HSE06 gives the (100) surface plane of francium copper oxide FrCuO (space group Cmcm, No. 63) (15.2 Å thick) a surface energy σ of 0.19 J/m^2.
DD-RSH-CAM predicts that neutral antisite As on the P sublattice in Al3InPAs3 (space group Pmm2, No. 25) (cell size N_atoms = 32) has a calculated largest eigenvalue gap in the neighborhood of the Fermi level of 2.033 eV and a calculated energy gap between occupied and unoccupied states of 2.033 eV.
r2SCAN predicts that the (110) surface of MgMnAu2 (space group P4/mmm) (11.3 Å film) has a calculated band gap of 0.00 eV.
r2SCAN predicts that a neutral Co vacancy in HfCoGe (space group P4/nmm) (24-atom cell) has a near-Fermi-level density of states (DOS, window half-width ≈ 0.4 eV) of 0.593 states/eV per atom.
HSE06 gives In3SbS6 (space group P21/m, No. 11) a calculated largest eigenvalue gap in the neighborhood of the Fermi level of 2.317 eV and a calculated energy gap between occupied and unoccupied states of 2.317 eV.
r2SCAN gives neutral antisite Ni on the Ti sublattice in Ti-W-Ni compound Ti2WNi (space group P4/mmm, No. 123) (cell size N_atoms = 32) (remark: doubtful: a label or description may not fit the structure that was computed) an average outward displacement of the defect's nearest neighbors of -0.024 Å.
HSE06 gives the (100) surface of MnFeGe (space group Pnma) (12.8 Å film) (remark: doubtful: it includes the strain energy of another functional's geometry) a surface energy σ of 1.67 J/m^2.
r2SCAN gives Sn substituting for Al in ZnGa8Al2 (space group Cmmm) (1 in 6) an a-axis length of 5.602 Å, a lattice constant b of 5.535 Å, a lattice parameter c of 12.74 Å, an average distance from the dopant site to its 12 nearest neighbors of 3.116 Å and a volumetric strain based on volume per atom of 2.760 %.
PBEsol gives neutral antisite B on the Al sublattice in AlBN2 (space group R3m, No. 160) (64 atoms per supercell, pure elements as reference) a defect formation enthalpy ΔHf of -0.17 eV.
r2SCAN+rVV10 gives the (10-10) surface of Cs2ThI6 (space group P-3m1) (7.2 Å film) a surface energy σ of 0.15 J/m^2.
LDA gives B substituting for C in V4C2PS (space group P-6m2) (1 in 8) a near-Fermi-level density of states (DOS, window half-width ≈ 0.4 eV) of 0.589 states/eV per atom.
HSE06+D3 gives an atomically thin sheet of hafnium sulfide HfS2 (space group R-3m, No. 166) (number of layers: 3) an electron band mass of 0.42 mₑ.